Q: What does optB88-vdW//rev-vdW-DF2 give for SiF4 adsorbed on Si/Ti-terminated C54-TiSi2(131) (axes a < b < c) (remark: the same calculation in rev-vdW-DF2 missed its lab check)?
A: The adsorption energy (negative values indicate binding) is -0.60 eV and the formation energy taking HF(g), SiH4(g) and H2(g) as reference states is -5.96 eV.

Q: What does RPBE//rev-vdW-DF2 give for CH3 adsorbed on Ru(10-15) precovered with 7.4 CH3 per nm² (1.35 nm² cell) (remark: the same calculation in rev-vdW-DF2 missed its lab check on clean surfaces)?
A: The adsorption energy (negative values indicate binding) is -0.84 eV and the coverage-induced change in adsorption energy from the clean surface (positive if weaker) is 1.28 eV.

Q: What does RPBE//rev-vdW-DF2 give for AlH(CH3)2 adsorbed on Al-terminated γ-TiAl(110) precovered with 4.4 N(CH3)2 per nm² (surface cell area 1.37 nm²) (remark: the same calculation in rev-vdW-DF2 missed its lab check on clean surfaces; the layer rearranges into a higher form than its reference, and a lower one may exist; an adsorbed state may be short-lived)?
A: The adsorption energy (negative values indicate binding) is 0.81 eV and the coverage-induced change in adsorption energy from the clean surface (positive if weaker) is 1.66 eV.

Task: estimate the r2SCAN+rVV10//rev-vdW-DF2 result for adsorbed H2 on tetragonal WSi2(112) (Si termination, 9.6 H/nm² preadsorbed) (surface cell area 1.24 nm²) (remark: the same calculation in rev-vdW-DF2 missed its lab check on clean surfaces).
Answer: adsorption energy (negative values indicate binding) -0.07 eV and coverage-induced change in adsorption energy from the clean surface (positive if weaker) -0.02 eV

Q: What does optB88-vdW//rev-vdW-DF2 give for N2H4 adsorbed on the Rh(111) surface with 1.9 preadsorbed EtCp ligands per nm² (surface cell area 1.57 nm²) (remark: the same calculation in rev-vdW-DF2 missed its lab check on clean surfaces)?
A: The adsorption energy (negative values indicate binding) is -1.15 eV.

Task: estimate the ωB97M-V//r2SCAN+rVV10 result for InMe3 adsorbed on AlN(0001), with three F for every four top Al atoms (not dissociated, surface concentration 1.00E14 cm-2) (remark: not checked against measurements; partly dissociated, with a bond stretched by over 18%; the slab has an unscreened polarization field; at best metastable, as a reacted form is lower in r2SCAN+rVV10; a bond of the surface opens).
Answer: E_ads (negative for stable adsorption) -2.40 eV

Task: estimate the ωB97M-V//r2SCAN+rVV10 result for acetylacetone (enol) adsorbed on fluorinated wurtzite ZnO(0001), with 5.6 bridging F per nm² (not dissociated, surface concentration 0.92E14 cm-2) (remark: not checked against measurements; the slab has an unscreened polarization field; a bond of the surface opens).
Answer: E_ads (negative for stable adsorption) -1.74 eV

Q: What does rev-vdW-DF2//r2SCAN+rVV10 give for RuO4 adsorbed on hydroxylated bixbyite In2O3(111), with 3.4 bridging OH per nm² (coverage 0.56 per nm², intact) (remark: not checked against measurements)?
A: The E_ads (negative for stable adsorption) is -0.74 eV.

Q: What does RPBE-D3//r2SCAN+rVV10 give for PH3 adsorbed on GaAs(100)-(2×2), ending in As dimers with one H each (coverage 0.78 per nm², intact) (remark: not checked against measurements)?
A: The E_ads (negative for stable adsorption) is -0.27 eV.

Task: estimate the rev-vdW-DF2 result for CF4/Ni(111), clean surface (not dissociated, surface concentration 1.20E14 cm-2) (remark: the same calculation in r2SCAN+rVV10 missed its lab check).
Answer: E_ads (negative for stable adsorption) -0.15 eV

Q: What does r2SCAN+rVV10//rev-vdW-DF2 give for AlF adsorbed on Al-terminated Ni2Al3(10-11) (remark: the same calculation in rev-vdW-DF2 missed its lab check)?
A: The adsorption energy (negative values indicate binding) is -2.42 eV and the E_f [reference phases: Al(s), HF(g), H2(g)] is -1.96 eV.

Task: estimate the RPBE//rev-vdW-DF2 result for RuF4 adsorbed on the Al-terminated RuAl(100) surface pre-covered by 7.4 C nm⁻² (surface cell area 1.07 nm²) (remark: the same calculation in rev-vdW-DF2 missed its lab check on clean surfaces; the surface itself rearranges; the layer rearranges into a lower form than its reference; the search may have missed a lower arrangement of the layer).
Answer: adsorption energy (negative values indicate binding) -6.56 eV and coverage-induced change in adsorption energy from the clean surface (positive if weaker) 0.58 eV

Q: What does rev-vdW-DF2//r2SCAN+rVV10 give for atomic N adsorbed on bare GaSb(110) (coverage 0.63 per nm²) (remark: the same calculation in r2SCAN+rVV10 missed its lab check; a bond of the surface opens)?
A: The E_ads (negative for stable adsorption) is -3.71 eV and the E_ad referenced to 0.5 N2 is 1.45 eV.

Q: What does RPBE//rev-vdW-DF2 give for SiH2Cl2 adsorbed on Si-terminated PtSi(011) (axes b < a < c) precovered with 15.8 Si per nm² (surface cell area 1.58 nm²) (remark: the same calculation in rev-vdW-DF2 missed its lab check on clean surfaces; the search may have missed a lower arrangement of the layer)?
A: The adsorption energy (negative values indicate binding) is 0.23 eV and the coverage-induced change in adsorption energy from the clean surface (positive if weaker) is 0.01 eV.

Q: What does rev-vdW-DF2 give for CH3OH adsorbed on Mo(321) precovered with 3.6 N(CH3)2 per nm² (1.11 nm² cell) (remark: this method missed its lab check on clean surfaces)?
A: The adsorption energy (negative values indicate binding) is -0.36 eV and the coverage-induced change in adsorption energy from the clean surface (positive if weaker) is 0.67 eV.

Q: What does r2SCAN+rVV10//rev-vdW-DF2 give for SiH2Cl2 adsorbed on Si-terminated Mo3Si(110) precovered with 8.9 Si per nm² (1.35 nm² cell) (remark: the same calculation in rev-vdW-DF2 missed its lab check on clean surfaces)?
A: The adsorption energy (negative values indicate binding) is -0.44 eV.